{"compound": "Li2HSCl", "space_group": "Imma", "method": "PBEsol", "static permittivity": 5}
{"compound": "K2NaAlF6", "space_group": "Fm-3m", "system": "+0.75% (111) biaxial strain", "method": "PBE", "static permittivity": 8}
{"compound": "WMoSe4", "space_group": "P-6m2", "system": "+1.6% (0001) biaxial strain", "method": "PBE+D3(BJ)", "remark": "doubtful", "static permittivity": 14}
{"compound": "Hf3ZrO8", "space_group": "P-42m", "system": "-1% (001) biaxial strain", "method": "PBEsol", "static permittivity": 45}
{"compound": "PbF2", "space_group": "Fm-3m", "measured": "static permittivity 29.3 (cubic, temperature doubtful, printed as about 20 K)", "method": "PBE", "remark": "doubtful", "static permittivity": 35}
{"compound": "MgZnO2", "space_group": "R3m", "system": "3 GPa", "method": "PBE", "static permittivity": 7}
{"compound": "buetschliite (K2CaC2O6)", "system": "(10-10) in-plane biaxial strain of -3%, no out-of-plane cell relaxation", "method": "PBEsol", "static permittivity": 6}
{"compound": "SnGe5N8", "space_group": "I-4", "method": "PBEsol", "static permittivity": 14}